DFT results

According to DFT-HSE06, V_O with 2 N substituted for 2 adjacent O near the amorphous SiO2/amorphous InGaZnO4 interface (model 2) (at a depth of 6.6 Å in amorphous InGaZnO4 from interface 1) (remark: one site in one model; the glass itself may hold the carrier; the defect moves or rebonds away from this site; an unsure charge correction; this method missed its lab check) has a (+3/+2) charge transition level above the a-InGaZnO4 VBM of 2.01 eV.
According to DFT-HSE06, an O vacancy with added NH near the interface of amorphous Al2O3 on amorphous InGaZnO4 (at a depth of 5.1 Å in amorphous Al2O3 from interface 1) (remark: one site in one model; this method missed its lab check) has a (+2/0) charge transition level above the a-InGaZnO4 VBM of 1.11 eV.